DFT results

* film of hexagonal Ti(10-11) on α-ThSiO4(110): r²SCAN+rVV10 with HSE06 band edges (remark: this method failed a lab check: a barrier's change between two metals on one substrate) n-type Schottky barrier height 1.61 eV, p-type Schottky barrier height 5.20 eV
* tetragonal LaOCl(001) on a cubic KMgF3(100) substrate: r²SCAN+rVV10 with HSE06 band edges valence band offset of LaOCl with respect to KMgF3 0.860 eV, conduction band offset of LaOCl with respect to KMgF3 -3.34 eV